Simulation summary

ReMo in Pm-3m, #221
functional: r2SCAN
remark: doubtful: it includes the strain energy of another functional's geometry
energy relative to the Cmm2 phase: -25.64 meV atom⁻¹

B2 W0.5Mo0.5 in Pm-3m, #221
functional: LDA (VWN)
remark: doubtful: it includes the strain energy of another functional's geometry
energy relative to the Cmm2 phase: -7.19 meV atom⁻¹